Computed values

| formula | system | method | remark | BE(Sb 3d5/2) relative to E_vac of the surface prior to adsorption (single-line experimental calibration) [eV] |
|---|---|---|---|---|
| α-cristobalite SiO2(101) surface with 4.9 single silanol groups per nm² | Sb atom (in C6H18ClSb2Si2; bonded to 2 Si and Sb) of the adsorbed product of the step O-SbCl2* + Sb(SiMe3)3 → O-SbCl(Sb(SiMe3)2)* + SiMe3Cl (earlier: SbCl3 binds at O-H and loses Cl as HCl), surface coverage 0.61 nm⁻² | PBEsol ΔSCF on r2SCAN+rVV10 geometries | its lab check passed, but had no case like this; its calibration, in a metal, may not carry over; the product may have lower forms; less sure, as electrons probably drifted into a level that the hole pulls down | 533.32 |
| hydroxylated α-Al2O3 (0001) facet with bridge-bonded OH at a surface concentration of 15.3/nm² | Sb atom (in Cl2Sb; bonded to 2 Cl, and to O of the surface) of the adsorbed product of the step O-H* + SbCl3 → O-SbCl2* + HCl, surface coverage 0.73 nm⁻² | HSE06 ΔSCF on r2SCAN+rVV10 geometries | its lab check passed, but had no case like this; its calibration, in a metal, may not carry over; the product may have lower forms; less sure, as electrons probably drifted into a level that the hole pulls down | 534.69 |